Calculated properties

## Ba<sub>5</sub>Ni<sub>2</sub>Bi [I4/mcm, tetragonal], (211) facet
r2SCAN meta-GGA results
surface energy: 0.36 J/m2

## Tm<sub>2</sub>O<sub>2</sub>Se [P-3m1, trigonal]
r2SCAN meta-GGA results
density: 9.14 g/cm³
energy above competing phases: -82 meV/atom

## tetragonal InTe
r2SCAN+rVV10 results
shear modulus: 15 GPa
Young's modulus: 38 GPa

## Ti<sub>2</sub>TcBe [P4/mmm, tetragonal]
r2SCAN meta-GGA results
shear modulus: 77 GPa
Young's modulus: 197 GPa

## PbTi<sub>2</sub>O<sub>6</sub> [C2/m, monoclinic]
r2SCAN+U results
formation energy: -2.54 eV/atom

## La2WO6 [P212121], (102) surface, against: GaAs
band alignment (HSE06, as a correction to r2SCAN) results
limiting barrier from GaAs by HSE06 at the most stable face: 1.62 eV

## NiNb<sub>2</sub>O<sub>6</sub> [P4<sub>2</sub>/mnm, tetragonal], (210) facet
r2SCAN+U results
surface energy: 1.23 J/m2

## NiMnF8 [Pmmn]
r2SCAN+rVV10 results
largest atomic moment: 2.26 μB
magnetisation: 0.00 T
lead of parallel spins over the best other order: -1 meV per magnetic atom